Computed values

B2AsSb (space group P-4m2, no. 115), -2.25% uniaxial strain along [001], other dimensions held by DFT (r2SCAN) → nearest-neighbor distance averaged over all atoms 2.133 Å, d_min(B–first shell) 2.104 Å, maximum first-shell B–neighbour separation r_max 2.220 Å
In2Sc3La2N7 (space group R3m, no. 160), on the lattice of Y2Sc3In2N7 by DFT (r2SCAN) → nearest-neighbor distance averaged over all atoms 2.298 Å, average La-site bond length (6 nearest neighbors) 2.472 Å
HgCu2SiSTe2Se (space group Cm, no. 8), +1.2% shear strain between [001] and [010] by DFT (r2SCAN) → nearest-neighbor distance averaged over all atoms 2.372 Å, d_min(S–first shell) 2.138 Å, maximum first-shell S–neighbour separation r_max 2.297 Å
Li2Ca3Sr (space group P4mm, no. 99), on the lattice of SrCa3Zn2 by DFT (r2SCAN) → nearest-neighbor distance averaged over all atoms 3.300 Å, average Li-site bond length (8 nearest neighbors) 3.317 Å